* Ti4NiZn (space group P4/mmm), (110)-oriented surface, 8.4 Å slab: WC total magnetic moment per atom 0.27 μ_B/atom
* Ti3NbFe2 (space group P4/mmm), (110)-oriented surface, 6.2 Å slab: DFT-LDA mean density of states in a window of roughly ±0.2 eV centred on E_F 0.786 states/eV per atom